Simulation summary

Compound  Space group  Case  Theory  Remark  Result  experimental value
In2HfO5(001)  Cmcm, no. 63  5.4 Å film  GGA-PBEsol  -  γ_surf 1.20 J/m2  -
epsilon-FeSi-type nickel monosilicide  -  -  MVS  -  DOS within ~0.4 eV of EF 0.314 states/eV per atom  -
MgCd2ZnSe4(11-20)  P3m1, no. 156  8.4 Å film  r2SCAN+D3(BJ)  doubtful: it includes the strain energy of another functional's geometry  γ_surf 0.46 J/m2  -
MgAgZn  P-6m2, no. 187  -  r²SCAN  -  length of lattice vector a 4.523 angstrom; cell length c 2.917 angstrom  -
Ca2MnWN4  Pmn21, no. 31  -  r²SCAN  -  highest spin moment of any atom 3.998 Bohr magnetons  -
TiNiGe2  P4/nmm  -  r²SCAN  doubtful: it includes the strain energy of another functional's geometry  ΔHf -0.44 eV atom⁻¹  -
Li3PS2O2  Fmm2  -  GGA-PBEsol  -  conduction-band effective mass 0.64 m₀  -
HfZrNb2N4  P-6m2, no. 187  neutral hafnium antisite on the zirconium site, 32-atom cell, from the pure elements  HSE  doubtful: it includes the strain energy of another functional's geometry  E_form 0.18 eV  -
thallium(I) chloride (TlCl)  Fm-3m, no. 225  (001) slab, 19.0 Å film  GW (G0W0 from r2SCAN)  -  computed smallest direct gap 4.705 eV  bulk TlCl (Pm-3m): smallest direct gap 3.42 eV
La3AuS6(110)  P-1, no. 2  14.2 Å film  GGA-PBEsol  doubtful: the cells may differ in a second way, such as a distortion that only some of them made, so their differences needn't come from the stated change  electron affinity (EA) 4.68 eV  -
Zr2Br3Cl3  P-62m, no. 189  neutral zirconium antisite on the bromine site, 24-atom cell, from the pure elements  r2SCAN+D3(BJ)  -  E_form 5.50 eV  -
V3Mo2  R-3m  (11-20) surface, 6.3 Å film  LDA  -  workfunction 4.54 eV  -
MgRh2Al  P4/mmm, no. 123  indium-on-magnesium substitution, 1 in 8  HSE  -  substitutional energy -0.24 eV  -
TaZnAl2  P4/mmm, no. 123  -  r2SCAN+D3(BJ)-ATM  -  DOS within ~0.4 eV of EF 0.372 states/eV per atom  -
CrAlSe3  Cmc21  -  vdW-DF-cx  doubtful: it includes the strain energy of another functional's geometry  ΔHf -0.67 eV atom⁻¹  -
Ba2MnO4  I4/mmm, no. 139  -  HSE  not the ground state  DOS within ~0.4 eV of EF 0.082 states/eV per atom; electron spin polarization in an energy window around EF -6.99 %; highest spin moment of any atom 2.741 Bohr magnetons  -
Sr3ZrAl2O9  P-3m1, no. 164  -  r2SCAN+SOC  -  DOS within ~0.4 eV of EF 0.541 states/eV per atom  -
CaZn2GaAl(100)  I-4m2, no. 119  4.1 Å film  GGA-PBEsol  -  workfunction 3.70 eV  -
Co2Ge3O8  C2/m, no. 12  -  PET-OMat-S (machine-learned potential)  without LO-TO splitting  ω_max(Γ) 705 cm⁻¹  -
Co3NiSe8  C2/m, no. 12  -  r²SCAN  doubtful: it includes the strain energy of another functional's geometry  ΔHf -0.31 eV atom⁻¹  -
BaCuBiTe3(010)  P21/m, no. 11  4.4 Å film  r²SCAN  -  electron affinity (EA) 3.20 eV  -
InGa2As2Sb  I-4m2  Mg substituting for Ga, 1 in 10  GGA-PBEsol  doubtful  substitutional energy 0.16 eV  -
VPtSe3Te  Pm, no. 6  sheet, 1 layer  HSE06+D3(BJ)  doubtful: it includes the strain energy of another functional's geometry  ΔHf -0.43 eV atom⁻¹  -
RuCoAl(001)  Cmcm, no. 63  10.6 Å film  GGA-PBEsol  -  workfunction 4.84 eV  -
NaCu4SeS3  P3m1, no. 156  -  PET-OMat-S (machine-learned potential)  -  cell volume per atom 17.7 Å^3/atom  -
Ag4Al3  R3m  (11-20) surface, 4.4 Å film  HSE  doubtful  DOS within ~0.2 eV of EF 0.381 states/eV per atom  -
Zr8Au  I4/mmm  (100) surface, 9.6 Å film  HSE  doubtful: it includes the strain energy of another functional's geometry  γ_surf 1.82 J/m2  -
cubic perovskite BaNbO3  Pm-3m  Ge substituting for Nb, 25% Ge  GGA-PBEsol  -  DOS within ~0.4 eV of EF 0.291 states/eV per atom  -
magnesium cyanamide (MgCN2)  R-3m, no. 166  (10-10) slab, 7.5 Å film  MACE-MPA-0 (machine-learned potential)  -  γ_surf 1.22 J/m2  -
Ti2NbZn  P4/mmm  neutral Nb vacancy, 32-atom cell  r²SCAN  -  DOS within ~0.4 eV of EF 1.052 states/eV per atom  -
Ti2NbIn  P4/mmm  neutral In-on-Nb antisite, 32-atom cell  GGA-PBEsol  -  DOS within ~0.4 eV of EF 0.984 states/eV per atom  -
ThTlTe2Br  P21/m, no. 11  -  GGA-PBEsol  -  cell volume per atom 38.1 Å^3/atom  -